Na2Th8(CN2)5N8 (I4/mmm) by G0W0@r2SCAN → computed G0W0 band gap 2.30 eV
SnSi9 (I-4), start: r²SCAN by G0W0@r2SCAN → G0W0-corrected r2SCAN minimum direct band gap 1.86 eV, offset of the smallest direct gap above the band gap in G0W0 starting from r2SCAN 0.62 eV
(10-11)-oriented gamma-molybdenum monocarbide surface by DFT (r2SCAN) → surface energy γ 3.52 J/m²
KSc6Zr2N9 (Cmmm) by DFT (r2SCAN) → magnetization M 0.00 Bohr magnetons per atom
(201)-oriented Fe4Pt3Au surface (P4/mmm) by DFT (r2SCAN) → surface energy γ 1.79 J/m²
La2BeB7 (Pmc21) by DFT (r2SCAN) → incompressibility 144 GPa
AgIn3Se5 (Cm) by r2SCAN+rVV10 → average volume per atom 27.7 Å³/atom
NdCu3Se2S (Pnma) by HSE06+D3 (remark: 4f moments left out) → magnetization M 0.00 Bohr magnetons per atom